Pb2ZrTiO6 (Amm2) (-1.5% biaxial strain in the (001) plane) was studied in DFT-LDA, where its calculated energy gap equals 2.16 eV.
Within SevenNet-l3i5 (machine-learned potential), ordered Hg0.5Zn0.5S (P3m1) (+3% axial strain along [11-20] at fixed cross-section) is found to have a strain energy of 4.881 meV per atom and a uniaxial tensile stress (negative in compression) of 2.166 GPa.